First-principles data

a-InGaZnO4 obtained at a quenching rate of 270 K ps⁻¹, O atom (bonded to 1 Ga and 3 Zn at 1.89 to 2.10 Å), defect-free, quenched sample 8 | LAK on r²SCAN geometries (remark: such values missed their lab check; a learned potential made the glass) | quadrupole coupling C_Q of ¹⁷O: -1.48 MHz
amorphous indium gallium zinc oxide with an atomic ratio of In:Ga:Zn = 3:1:2, O atom (bonded to 1 In, 1 Ga and 2 Zn; 3.92 Å from the defect) at interstitial H (charge -1; as a hydroxyl; nearest metals Ga at 2.5 Å, In at 2.8 Å, Zn at 2.8 Å, Zn at 3.2 Å and Ga at 3.3 Å) | r2SCAN (remark: such values missed their lab check; a learned potential made the glass; it may ionize in a larger cell; metals trap two of the electrons, and in HSE06 such forms are almost never as stable as charge +1) | quadrupole coupling C_Q of ¹⁷O: 1.82 MHz | field-gradient asymmetry η: 0.75
amorphous Ga-Zn-O with Ga:Zn = 5:1, O atom (bonded to 2 Ga and 1 Zn at 1.82 to 2.05 Å) (the higher in coupling of 2 such), defect-free, quenched sample 2 | r2SCAN (remark: such values missed their lab check; a learned potential made the glass) | quadrupole coupling C_Q of ¹⁷O: 6.06 MHz | field-gradient asymmetry η: 0.67
amorphous In-Ga-O with In:Ga = 1:2, O atom (bonded to 3 Ga; 2.40 Å from the defect) at an O vacancy holding two H (charge +2; as one H on metal and a hydroxyl; the missing O was bonded to 4 Ga; nearest metals Ga at 1.8 Å, Ga at 2.0 Å, Ga at 2.2 Å, Ga at 2.2 Å and Ga at 3.3 Å) | HSE06 on r²SCAN geometries (remark: such values missed their lab check; a learned potential made the glass) | quadrupole coupling C_Q of ¹⁷O: 5.15 MHz
amorphous In-Ga-Zn oxide (In:Ga:Zn = 3:1:1), O atom (bonded to 1 In, 1 Ga and 1 Zn at 1.80 to 2.17 Å), defect-free, quenched sample 4 | LAK on r²SCAN geometries (remark: such values missed their lab check; a learned potential made the glass) | quadrupole coupling C_Q of ¹⁷O: 4.50 MHz
amorphous indium gallium zinc oxide with an atomic ratio of In:Ga:Zn = 10:1:1, O atom (bonded to 2 In and 1 Ga at 1.82 to 2.28 Å), defect-free, quenched sample 1 | LAK on r²SCAN geometries (remark: such values missed their lab check; a learned potential made the glass) | quadrupole coupling C_Q of ¹⁷O: -4.39 MHz
amorphous Ga-Zn oxide (Ga:Zn = 1:1), O atom (bonded to 1 Ga and 2 Zn; 2.96 Å from the defect) at an O vacancy holding one H (charge +1; as H on metal; the missing O was bonded to 2 Ga and 2 Zn; nearest metals Zn at 1.8 Å, Zn at 2.0 Å, Ga at 2.5 Å, Zn at 3.0 Å and Ga at 3.0 Å) | HSE06 on r²SCAN geometries (remark: such values missed their lab check; a learned potential made the glass) | quadrupole coupling C_Q of ¹⁷O: 5.18 MHz
amorphous indium gallium zinc oxide with an atomic ratio of In:Ga:Zn = 5:1:6, O atom (bonded to 1 In, 1 Ga and 2 Zn; 2.98 Å from the defect) at interstitial H (charge -1; as H on metal; nearest metals Zn at 1.7 Å, In at 2.0 Å, In at 2.6 Å, Zn at 3.0 Å and Ga at 3.1 Å) | LAK on r²SCAN geometries (remark: such values missed their lab check; a learned potential made the glass; usually not the lowest form at this charge) | quadrupole coupling C_Q of ¹⁷O: 3.55 MHz